transition-state theory on rev-vdW-DF2//r2SCAN+rVV10 predicts that the reaction O-H* + HfCp(OMe)3 → O-Hf(C5H5)(OMe)2* + MeOH (HfCp(OMe)3 = (cyclopentadienyl)trimethoxohafnium) at a full inhibitor layer of butanethiol (bound by BuSH + OH* → C4H9S* + H2O; 3.3 per nm²) on amorphous HfO2 surface with an OH density of 6.7 nm⁻² (surface cell area 1.19 nm², p = 10 Pa) (remark: not checked against measurements; a surface atom is drawn up, over an unknown barrier; an unconfirmed saddle; one patch of a glass that a learned potential made; with estimated vibrations) has a log10 of the rate constant of the reaction from the adsorbed state in s⁻¹ (250 °C) of -2.0. transition-state theory on rev-vdW-DF2//r2SCAN+rVV10 gives the reaction Si-H* + Mo(NtBu)2(NMe2)2 → Si-NMe2* + MoH(NtBu)2(NMe2) (Mo(NtBu)2(NMe2)2 = bis(tert-butylimido)bis(dimethylamido)molybdenum) on Si(100)-(2×1), with one H on each dimer atom (2.36 nm² cell, gas at 10 Pa) (remark: this method missed its lab check on sticking probabilities; a lower path may exist; with estimated vibrations) a log10 of the rate constant of the reaction from the adsorbed state in s⁻¹ (250 °C) of 4.8. transition-state theory on r2SCAN+rVV10 predicts that TiBr4 adsorbed on a full inhibitor layer of aniline (bound by aniline → C6H6N* + ½ H2; 5.4 per nm²), less one molecule per cell, on bare Cu(111) (1.48 nm² cell, gas at 10 Pa) (remark: not checked against measurements; with estimated vibrations) has a log10 of the equilibrium fractional coverage by the intact molecule, ignoring reactions (400 °C) of -10.6. optB88-vdW//r2SCAN+rVV10 predicts that the reaction Hf(NMe2)4 → C8H23HfN4* + H* (by C-H scission; Hf(NMe2)4 = tetrakis(dimethylamido)hafnium) at a full inhibitor layer of (dimethylamino)dimethyl(3,3,3-trifluoropropyl)silane (bound by SiMe2(C2H4CF3)(NMe2) → SiC6H13NF3* + CH3*; 1.3 per nm²) on clean (110) facet of W (simulation cell cross-section 1.48 nm²) (remark: not checked against measurements; the inhibitors move aside, over an unknown barrier) has a reaction energy (from the separated reactants to the adsorbed products) of -0.95 eV. transition-state theory on ωB97M-V//r2SCAN+rVV10 gives the reaction Co(CO)3(NO) → Co(CO)2(NO)* + CO at a full inhibitor layer of (dimethylamino)trimethylsilane (bound by SiMe3(NMe2) + H* → SiC3H9* + C2H7N; 0.7 per nm²) on methylated amorphous SiO2 with 2.8 Si-CH3/nm² and 1.4 OH/nm² (model of SiOCH) (surface cell area 1.45 nm², p = 10 Pa) (remark: not checked against measurements; from a constrained structure, not a true saddle; its electronic state is in doubt; one patch of a glass that a learned potential made; the slab may have a lower form; with estimated vibrations) a log10 of the net rate per site in s⁻¹, ignoring competing reactions (150 °C) of -6.1, a log10 of the net rate per site in s⁻¹, ignoring competing reactions (250 °C) of -4.9 and a log10 of the net rate per site in s⁻¹, ignoring competing reactions (350 °C) of -4.0. r2SCAN+rVV10 predicts that bis(N,N'-diisopropylacetamidinato)manganese adsorbed on TiN (100), bare (simulation cell cross-section 1.78 nm²) (remark: not checked against measurements) has a molecular adsorption energy (negative if bound) of -2.58 eV. transition-state theory on rev-vdW-DF2//r2SCAN+rVV10 gives the reaction [C5H14NSi]* + CoCp2 → C5H5* + [C5H14NSi]Co(C5H5)* (CoCp2 = bis(cyclopentadienyl)cobalt) at a full inhibitor layer of (dimethylamino)trimethylsilane (bound by SiMe3(NMe2) → SiC5H14N* + ½ H2; 1.9 per nm²) on bare Ru(0001) (1.57 nm² cell, gas at 10 Pa) (remark: not checked against measurements; from a constrained structure, not a true saddle; its electronic state is in doubt; the final products' energy is unknown; with estimated vibrations) a log10 of the net rate per site in s⁻¹, ignoring competing reactions (150 °C) of -43.7, a log10 of the net rate per site in s⁻¹, ignoring competing reactions (250 °C) of -35.6 and a log10 of the net rate per site in s⁻¹, ignoring competing reactions (350 °C) of -29.9. transition-state theory on r2SCAN+rVV10 predicts that the reaction [C4H9S]* + MoCl5 → Cl* + [C4H9S]MoCl4 at a full inhibitor layer of butanethiol (bound by BuSH + OH* → C4H9S* + H2O; 3.8 per nm²) on model Ru native oxide: disordered RuO2 overlayer on Ru(0001), 3.8 OH per nm² (surface cell area 1.57 nm², p = 10 Pa) (remark: not checked against measurements; an unconfirmed saddle; its electronic state is in doubt; one patch of a glass that a learned potential made; the adsorbed precursor is ionized, so this holds only at about one per cell; with estimated vibrations) has a log10 of the net rate per site in s⁻¹, ignoring competing reactions (250 °C) of 2.9, a log10 of the net rate per site in s⁻¹, ignoring competing reactions (400 °C) of 3.4 and a log10 of the net rate per site in s⁻¹, ignoring competing reactions (550 °C) of 3.0. rev-vdW-DF2//r2SCAN+rVV10 gives (cyclopentadienyl)indium adsorbed on a full inhibitor layer of (dimethylamino)trimethylsilane (bound by SiMe3(NMe2) → SiC5H14N* + ½ H2; 2.0 per nm²) on bare Mo(110) (1.54 nm² cell) (remark: not checked against measurements; it binds more strongly between the inhibitors) a molecular adsorption energy (negative if bound) of -0.36 eV. transition-state theory on ωB97M-V//r2SCAN+rVV10 gives the reaction N-H* + Ru(acac)2(CO)2 → N-Ru(acac)(CO)2* + Hacac (Ru(acac)2(CO)2 = bis(acetylacetonato)dicarbonylruthenium) on amorphous Si3N4 surface with 4.3 NH2 nm⁻² and 4.3 NH nm⁻² (surface cell area 2.33 nm², p = 10 Pa) (remark: r2SCAN+rVV10 missed its lab check on sticking probabilities; its edge-sharing tetrahedra may be unusually reactive; one patch of a glass that a learned potential made; the saddle may be that of another motion; the slab has a lower form) a Arrhenius activation energy of the reaction from the adsorbed state (250 °C) of 1.42 eV, a log10 of the rate constant of the reaction from the adsorbed state in s⁻¹ (250 °C) of -1.2, a log10 of the reverse rate constant in s⁻¹ (250 °C) of 10.9 and a log10 of the reaction probability per collision (250 °C) of -12.5.